Calculated properties

| Formula | Symmetry | System | Functional | Remark | Result |
|---|---|---|---|---|---|
| HfRhPtPd | Pmmm | - | DFT (r2SCAN) | - | ρ(300 K) 20.2 μΩ-cm |
| CaZrN<sub>2</sub> | R-3m | under 12 GPa pressure | DFT (r2SCAN) | - | calculated E<sub>g</sub> 0.73 eV |
| V<sub>2</sub>Al<sub>3</sub> | C2/m | ε_[001] = +1%, uniaxial | hybrid DFT (HSE06) | - | cell volume per atom 14.3 Å^3/atom |
| Ga<sub>3</sub>NPSb | P1 | - | hybrid DFT (HSE06) | - | density of electronic states g(E) within roughly 0.4 eV on either side of the Fermi level 0.059 states/eV per atom |
| Rh<sub>2</sub>CuIn<sub>3</sub> | Cmmm | - | DFT (r2SCAN) | - | calculated E<sub>g</sub> 0.00 eV |
| CdHg4Zn3Te8 | P3m1 | - | DFT (LDA) | - | enthalpy of formation -0.25 eV per atom |
| Zr<sub>4</sub>VCr<sub>3</sub>Ge<sub>4</sub> | C2/m | - | DFT (r2SCAN) | doubtful | enthalpy of formation -0.64 eV per atom |
| BaLaAu2As2 | P-3m1 | - | SCAN | doubtful: it includes the strain energy of another functional's geometry | enthalpy of formation -1.19 eV per atom |